DFT results

r²SCAN gives rhombohedral Mn5Al8 a magnetization M of 0.00 μB per atom.